| Formula | Symmetry | Case | Theory | Remark | Result |
|---|---|---|---|---|---|
| In2 Y1 Zn1 | P4/mmm | - | DFT (LDA) | - | DOS near EF (about ±0.2 eV) 0.322 states/eV per atom; average vF 8.510 10⁵ m/s |
| As1 Sc2 | P4/nmm | - | BEEF-vdW | - | DOS near EF (about ±0.2 eV) 0.818 states/eV per atom |
| C1 Ca2 Cu1 Ir1 | P4/mmm | - | SOGGA | - | DOS near EF (about ±0.2 eV) 0.362 states/eV per atom |
| Al1 Co2 Ti2 | Immm | - | DFT-PBEsol | - | DOS near EF (about ±0.2 eV) 0.688 states/eV per atom; polycrystalline shear modulus in the Voigt-Reuss-Hill approximation 60.12 GPa; Hill Young's modulus EH 161.3 GPa; ν_VRH 0.342; longitudinal wave speed cL in a polycrystal 6.474 km s⁻¹; transverse acoustic velocity vT in polycrystalline form 3.175 km s⁻¹ |
| Hf1 Pt2 Sc2 | P3̄m1 | - | DFT-r2SCAN | - | DOS near EF (about ±0.2 eV) 0.478 states/eV per atom; Drude plasma energy ħω_p averaged over directions 3.124 eV; intraband plasma energy for polarisation parallel to the basal plane 3.335 eV; c-axis unscreened plasma energy 2.653 eV; direction-averaged ρλ 20.98 10⁻¹⁶ Ω m²; in-plane ρλ product 18.94 10⁻¹⁶ Ω m² |
| Al3 Sn1 Zn2 | P4/mmm | - | DFT (LDA) | - | DOS near EF (about ±0.2 eV) 0.435 states/eV per atom |
| Al1 Mg2 | P6₃/mmc | - | DFT-HSE06 | - | DOS near EF (about ±0.2 eV) 0.405 states/eV per atom |
| Ag2SnSTe2 | P3m1 | - | optB88-vdW | - | DOS near EF (about ±0.2 eV) 0.672 states/eV per atom |
| Al4 Co1 Ru2 | R3̄m | +1% [112̄0] uniaxial strain | BLYP | - | DOS near EF (about ±0.2 eV) 0.500 states/eV per atom |
| LiCO3 | R-3c | - | DFT-PBEsol | - | DOS near EF (about ±0.2 eV) 0.588 states/eV per atom |
| RbIrS2 | R-3m | - | DFT-r2SCAN | - | DOS near EF (about ±0.2 eV) 0.299 states/eV per atom; average vF 2.441 10⁵ m/s |
| Pt3 W1 | P6₃/mmc | - | r²SCAN+rVV10 | doubtful | DOS near EF (about ±0.2 eV) 0.546 states/eV per atom |